{"compound": "PbS", "space_group": "R3m", "method": "PET-MAD-S 1.6 (machine-learned potential)", "lowest optical phonon at the zone centre (negative if imaginary) [cm⁻¹]": 38.10}
{"compound": "Pb₂ClF₅", "space_group": "I4mm", "method": "SevenNet-0 (machine-learned potential)", "lowest optical phonon at the zone centre (negative if imaginary) [cm⁻¹]": -66.81}
{"compound": "MoCrN", "space_group": "P4/nmm", "system": "at the lattice parameters of NbCrN", "method": "MACE-MPA-0 (machine-learned potential)", "lowest optical phonon at the zone centre (negative if imaginary) [cm⁻¹]": 82.47}
{"compound": "YPtAuAg", "space_group": "I-4m2", "system": "uniaxially strained by -0.5% along [001]", "method": "PBEsol", "lowest optical phonon at the zone centre (negative if imaginary) [cm⁻¹]": 94.42}
{"compound": "TiMo₃S₄Te₄", "space_group": "P3m1", "system": "uniaxially strained by -0.5% along [11-20]", "method": "r2SCAN+D3(BJ)", "lowest optical phonon at the zone centre (negative if imaginary) [cm⁻¹]": 16.04}
{"compound": "Cs2Cd3Zr2S8", "space_group": "P-1", "method": "MACE-MPA-0+D3(BJ) (machine-learned potential)", "lowest optical phonon at the zone centre (negative if imaginary) [cm⁻¹]": 30.57}
{"compound": "TaCrMn", "space_group": "Imma", "method": "PBEsol", "lowest optical phonon at the zone centre (negative if imaginary) [cm⁻¹]": 140.2}
{"compound": "Pt₂CuAl", "space_group": "I4/mmm", "method": "GAM", "lowest optical phonon at the zone centre (negative if imaginary) [cm⁻¹]": 109.4}
{"compound": "WPt2", "space_group": "Immm", "system": "-1.5% uniaxial strain along [100]", "method": "PBEsol", "lowest optical phonon at the zone centre (negative if imaginary) [cm⁻¹]": 111.6}
{"compound": "WTiRuNi", "space_group": "Pmmm", "method": "HSE06", "lowest optical phonon at the zone centre (negative if imaginary) [cm⁻¹]": 113.4}
{"compound": "Sr2FeCuO6", "space_group": "R-3", "system": "on the lattice of Sr2FeAuO6", "method": "MACE-MPA-0 (machine-learned potential)", "lowest optical phonon at the zone centre (negative if imaginary) [cm⁻¹]": 52.16}
{"compound": "Li2SnGeSe3S", "space_group": "Cm", "system": "-1.6% biaxial strain in the (100) plane", "method": "PBEsol", "lowest optical phonon at the zone centre (negative if imaginary) [cm⁻¹]": 53.85, "mean electronic relative permittivity": 9.309, "long-wavelength refractive index (mean over directions)": 3.051}
{"compound": "Ti₂MoAu", "space_group": "Fm-3m", "method": "LDA", "lowest optical phonon at the zone centre (negative if imaginary) [cm⁻¹]": 163.9}
{"compound": "AgLa₂C₃O₉F", "space_group": "P-6m2", "method": "PBEsol", "lowest optical phonon at the zone centre (negative if imaginary) [cm⁻¹]": 64.65, "mean electronic relative permittivity": 3.559, "long-wavelength refractive index (mean over directions)": 1.887, "birefringence (extraordinary less ordinary index)": -0.213}
{"compound": "beta-PbO₂", "space_group": "P4₂/mnm", "system": "uniaxially strained by -1.5% along [100]", "method": "SOGGA", "remark": "doubtful: the cells may differ in a second way, such as a distortion that only some of them made, so their differences needn't come from the stated change", "lowest optical phonon at the zone centre (negative if imaginary) [cm⁻¹]": 73.89}
{"compound": "RuPt", "space_group": "P4/mmm", "method": "PBEsol+SOC", "lowest optical phonon at the zone centre (negative if imaginary) [cm⁻¹]": 162.1}